Computed values

Compound  System  Theory  Remark  (+/-) transition level below the conduction band [eV]  (+/-) transition level above the valence band [eV]
nitrogen substituting for oxygen in amorphous InGaZnO₄  oxygen site, original nearest neighbors: Ga 1.82 Å, Zn 2.01 Å, In 2.11 Å  HISS  a learned potential made the glass; not checked against measurements, and a related check on crystals missed; one site in one model  1.33  1.92